Computed values

formula	symmetry	system	experimental value	functional	remark	result
TiZrBa2O6	Pmm2, No. 25	-1.6% uniaxial deformation along [100]	-	PET-OMat-S (machine-learned potential)	-	strain-induced change in total energy 2.782 meV/atom; uniaxial stress (tension positive) -3.863 GPa
γ-GaSe	-	-2% equibiaxial strain in (0001)	unstrained GaSe (phase not stated): electron mass = 0.17 m_e (in the basal plane, direct-gap conduction band minimum)	DFT-r2SCAN	doubtful	electron band mass 0.33 m₀
Al2Ta3Ti3C4	P-3m1, No. 164	-0.8% equibiaxial strain in (11-20)	-	MACE-MPA-0 (machine-learned potential)	-	cell volume per atom 12.8 Å³/atom
NiPtFe	P3m1, No. 156	+1% equibiaxial strain in (0001)	-	DFT-PBEsol	-	lattice strain perpendicular to the (0001) planes -0.667 %
MgPb2S2Se	Imm2	+0.5% biaxial strain in the (100) plane	-	DFT-HSE06	-	theoretical smallest direct gap 1.727 eV
Bi2RuFeO6	C2/m	at 3 GPa	-	DFT-PBEsol	-	net magnetic moment μ 0.43 μB per atom
In5P4As	R3m	-	-	DFT-PBE	doubtful: the gap is so narrow that the bands may be crossed or inverted	theoretical energy band gap 0.11 eV
BaPbSn2O6	P4/mmm	+1.2% shear strain between [110] and [001]	-	DFT-PBE	-	theoretical smallest direct gap 1.975 eV